Task: estimate the PBE+D3 result for ordered GaTe0.75S0.25 [P3m1] (-3% isotropic strain within the (0001) plane).
Answer: computed smallest direct gap 0.679 eV

Q: What does DFT-PBEsol give for ordered W0.5Mo0.5O3 [Pmm2] (+2.4% isotropic strain within the (001) plane) (remark: doubtful: the gap is so narrow that the bands may be crossed or inverted)?
A: The computed smallest direct gap is 0.496 eV.

Task: estimate the HSE06@PBE result for Cd5Zn3Se8 [Cm].
Answer: computed smallest direct gap 1.402 eV

Task: estimate the HSE06@PBE result for AuTeI [P21/c].
Answer: computed smallest direct gap 1.536 eV
In the lab, AuTeI (P21/c) shows an optical gap of 0.9 eV (approximate value, spectral reflectance).

Q: What does DFT-PBEsol give for MgPbSSe [R3m]?
A: The computed smallest direct gap is 1.017 eV.

Task: estimate the DFT-r2SCAN result for KZn2BO3Cl2 [R32].
Answer: computed smallest direct gap 4.764 eV

Q: What does HSE06@PBE give for K2PtC2 [P-3m1] (+2% uniaxial deformation along [11-20])?
A: The computed smallest direct gap is 1.710 eV.

Q: What does DFT-PBEsol give for Cs2ZrBr3I3 [R3m]?
A: The computed smallest direct gap is 1.900 eV.